Calculated properties

formula & symmetry & case & functional & remark & quadrupole coupling constant (QCC) eQV_zz/h for sulfur-33 [MHz] & net spin within the atom's Voronoi cell [electrons] \\
\hline
monoclinic HfO2 & P21/c & S on O's site next to Si on Hf's site, charge -1, spin 1/2, on the O site with 4 Hf at a mean 2.20 Å, about C1 symmetry, nucleus: S with 1 Si at 2.26 Å and 3 Hf at 2.46 to 2.50 Å, part of the defect, 2.26 Å from the atom with the most spin & DD-PBE0 on HSE06 geometries & this charge is never the stable one & -13.0 & 0.142 \\